First-principles data

With r2SCAN on r2SCAN+rVV10 geometries, we obtain for an N atom (in C6H18N3Sn; bonded to 2 C and Sn, and to Hf of the surface; one of 2 alike) of the adsorbed product of the step Sn(NMe2)4 → Sn(NMe2)3* + NMe2* on pristine (-111) facet of m-HfO2 (coverage 0.76 × 10¹⁴ cm⁻²) (remark: the product may have lower forms) a Q_Bader of N (ground state) of -1.26 e, a Bader charge on N in the core-hole state, including the charge of the hole of -1.20 e, a screening electrons gained by the adsorbate with the core hole (Bader count, which overstates charge transfer) of 0.22 and an initial-state N 1s CLS range over like atoms (max − min) of 0.26 eV.
Calculations on a calcium-on-gallium substitution in β-gallium(III) oxide (C2/m, monoclinic) (charge 0, spin 1/2, on the Ga site with 6 O at a mean 2.00 Å, about C1 symmetry, nucleus: O with 3 Ga at 1.84 to 1.97 Å, 2.81 Å from the atom with the most spin) with r2SCAN on HSE06 geometries yield a ¹⁷O quadrupolar coupling constant CQ of 3.55 MHz and a Voronoi atomic spin population ρ of 0.092 electrons.